DFT results

Compound & Symmetry & System & Theory & Remark & Result \\
\hline
Zn2Pd9Ta & P4/mmm & - & r²SCAN & - & lattice constant a 3.899 angstrom; unit-cell parameter c 11.68 angstrom \\
Sn2Si6C7Ge & R3m & - & r²SCAN & - & lattice constant a 3.278 angstrom; unit-cell parameter c 66.00 angstrom \\
PbSnSSe & R-3m & Al substituting for Sn, 1 in 8 & r²SCAN & - & lattice constant a 4.237 angstrom; unit-cell parameter c 41.21 angstrom; average distance from the impurity site to the 6 nearest atoms 2.658 angstrom; lattice volume change on a per-atom basis -1.036 % \\
Sn2Ge5Si5 & P-4m2 & Sb-for-Sn substitution, 1 out of 4 & r²SCAN & - & lattice constant a 4.049 angstrom; unit-cell parameter c 17.20 angstrom; average distance from the impurity site to the 4 nearest atoms 2.598 angstrom; lattice volume change on a per-atom basis 0.109 % \\
ordered TaAs0.4P0.6 & P-6m2 & S-for-P substitution (site 2 of 2), 1 out of 9 & r²SCAN & - & lattice constant a 3.349 angstrom; unit-cell parameter c 16.84 angstrom; average distance from the impurity site to the 6 nearest atoms 2.532 angstrom; lattice volume change on a per-atom basis -0.238 % \\
HgSn5Se6 & C2/m & - & r²SCAN & - & lattice constant a 7.317 angstrom; b 12.64 angstrom; unit-cell parameter c 7.307 angstrom \\
WNa3O3F3 & R3 & - & PBEsol & - & lattice constant a 5.631 angstrom; unit-cell parameter c 14.69 angstrom; mass per unit volume 4.418 g/cm3; avg. NN distance rNN 2.036 angstrom; average distance between Na and its 6 nearest neighbours 2.366 angstrom \\
ordered LaNi2In0.5Ga1.5 & P-4m2 & - & r²SCAN & - & lattice constant a 4.310 angstrom; unit-cell parameter c 9.741 angstrom \\
Mo3NbS2Se6 & P-6m2 & Te-for-Se substitution (site 3 of 3), 1 out of 18 & r²SCAN+D3(BJ) & - & lattice constant a 3.313 angstrom; unit-cell parameter c 25.77 angstrom; average distance from the impurity site to the 3 nearest atoms 2.698 angstrom; lattice volume change on a per-atom basis 1.113 % \\
SiSb4Te7 & P-3m1 & - & r²SCAN+rVV10 & - & lattice constant a 4.252 angstrom; unit-cell parameter c 23.81 angstrom \\
Zn2GeSi2O8 & C2/m & - & HSE06 & - & lattice constant a 12.19 angstrom; b 2.815 angstrom; unit-cell parameter c 9.283 angstrom \\
MoSSe & - & sheet & r²SCAN & - & lattice constant a 3.250 angstrom; thickness d from the bottommost to the topmost atom 3.207 angstrom \\
WTaN2 & Cmc21 & - & r²SCAN & - & lattice constant a 5.747 angstrom; b 5.793 angstrom; unit-cell parameter c 5.030 angstrom; mass per unit volume 15.58 g/cm3; avg. NN distance rNN 2.194 angstrom; closest atom–atom distance 2.192 angstrom \\
Al2CoRh & Fm-3m & - & r²SCAN & - & lattice constant a 5.819 angstrom \\
Sn5Pt2 & - & (10-11)-oriented film, with a thickness of about 8 Å & PBEsol & - & lattice constant a 4.557 angstrom; b 18.44 angstrom; avg. NN distance rNN 2.736 angstrom; thickness d from the bottommost to the topmost atom 6.789 angstrom \\
Pt3TiS3Se5 & Cm & Bi-for-Se substitution (site 5 of 5), 1 out of 10 & r²SCAN+D3(BJ) & - & lattice constant a 22.51 angstrom; b 3.630 angstrom; unit-cell parameter c 6.202 angstrom; average distance from the impurity site to the 3 nearest atoms 2.731 angstrom; lattice volume change on a per-atom basis -0.480 % \\
PtLaGeSi & P21/m & Pb-for-Ge substitution, 1 out of 8 & r²SCAN & - & lattice constant a 4.370 angstrom; b 4.367 angstrom; unit-cell parameter c 8.968 angstrom; average distance from the impurity site to the 3 nearest atoms 2.720 angstrom; lattice volume change on a per-atom basis 1.907 % \\
Ni15PtCo4 & P4/mmm & Pd-for-Co substitution (site 2 of 2), 12.5% Pd doping & r²SCAN & - & lattice constant a 3.561 angstrom; unit-cell parameter c 17.34 angstrom; average distance from the impurity site to the 12 nearest atoms 2.533 angstrom; lattice volume change on a per-atom basis 1.046 % \\
Ga3Lu5O & Fmmm & - & r²SCAN & - & lattice constant a 10.56 angstrom; b 10.56 angstrom; unit-cell parameter c 13.72 angstrom \\
CuPtBa2Sb2 & P-6m2 & - & r²SCAN & - & lattice constant a 4.570 angstrom; unit-cell parameter c 9.839 angstrom \\
BiSr4Te2Br & I4/mmm & I-for-Br substitution, 1 out of 4 & r²SCAN & - & lattice constant a 6.690 angstrom; unit-cell parameter c 13.54 angstrom; average distance from the impurity site to the 6 nearest atoms 3.455 angstrom; lattice volume change on a per-atom basis 0.876 % \\
CdFe4Ta & F-43m & - & PBEsol & - & lattice constant a 6.744 angstrom; mass per unit volume 11.19 g/cm3; avg. NN distance rNN 2.520 angstrom; average distance between Fe and its 6 nearest neighbours 2.384 angstrom \\
CuC2N3 & Cmcm & F-for-N substitution (next to 1 C), 4.17% F doping & r²SCAN+D3(BJ) & doubtful & lattice constant a 3.377 angstrom; unit-cell parameter c 15.58 angstrom; lattice volume change on a per-atom basis 1.258 % \\
ZrMo2O8 & P-3m1 & Cu substituting for Mo, 25% Cu & r²SCAN+D3(BJ) & - & lattice constant a 5.927 angstrom; unit-cell parameter c 5.315 angstrom; average distance from the impurity site to the 4 nearest atoms 1.792 angstrom; lattice volume change on a per-atom basis -5.913 % \\